DFT results

AlB2-type plutonium diboride (No. 191), +3% uniaxial strain along [0001], other dimensions held
functional: DFT (LDA)
remark: not the ground state
net moment: 1.17 μB per atom

InSiTe₃, 2D sheet
functional: GLLB-SC
hole mass (harmonic mean over directions): 0.358 m_e

Mg3LuSc2N3O3 (C2/m)
functional: HLE17
calculated smallest direct gap: 1.536 eV

orthorhombic Mo₂TiVSe₈ (No. 25)
functional: HSE06+D3(BJ)
volume: 19.1 Å³ per atom

Ce2FeGe4 (Amm2)
functional: PET-OMat-S (machine-learned potential)
lowest optical phonon at the zone centre (negative if imaginary): 40.43 cm⁻¹

Ni3Ge4 (R-3m), on the lattice of Ir3Ge4
functional: DFT (r2SCAN)
mean distance to the nearest neighbour: 2.502 Å
mean distance from the Ni site to its 8 nearest neighbours: 2.578 Å

tetragonal Zn₃Be₂S₄Se (No. 119)
functional: SevenNet-l3i5+D3(BJ) (machine-learned potential)
bulk modulus: 82 GPa

Ga5N4As (R3m)
functional: PET-MAD-S 1.6 (machine-learned potential)
remark: without LO-TO splitting
top optical phonon: 686 cm⁻¹

pyrite-type lead dioxide, +3% uniaxial strain along [111]
functional: GAM
energy relative to the unstrained cell: 5.451 meV/atom
uniaxial stress, positive in tension: 4.429 GPa

orthorhombic Fe₃CoPtNi₇ (No. 25)
functional: vdW-DF-cx
net moment: 1.25 μB per atom

trigonal CaMn₂Sb₂ (No. 164), +1% biaxial strain in the (0001) plane
functional: PET-OMat-S (machine-learned potential)
remark: not the ground state; doubtful: it relaxed to a cell whose proportions differ from the given one's by over 8%
energy relative to the unstrained cell: 1.033 meV/atom
mean in-plane stress, positive in tension: 0.640 GPa

monoclinic thallium(I) sulfide (No. 12)
functional: DFT (r2SCAN)
density: 8.025 g/cm³
mean distance to the nearest neighbour: 2.950 Å
lattice constant a: 14.35 Å
lattice constant b: 3.812 Å
lattice constant c: 7.150 Å
β of the conventional cell: 111.1 °
expt.: Tl2S (R-3): density 8.39 g/cm³ (298 K)

SnGe5 (P21/m)
functional: MACE-MPA-0 (machine-learned potential)
volume: 25.1 Å³ per atom

trigonal Zr₂PtS₆ (No. 162), +1% biaxial strain in the (0001) plane
functional: HSE06+D3
volume: 22.5 Å³ per atom

cubic VCrMnGe (No. 216), -2.4% uniaxial strain along [110]
functional: DFT-PBEsol
remark: doubtful
volume: 11.8 Å³ per atom

Sn3SeTe2 (I4/mmm)
functional: DFT-PBEsol
remark: without LO-TO splitting
top optical phonon: 105 cm⁻¹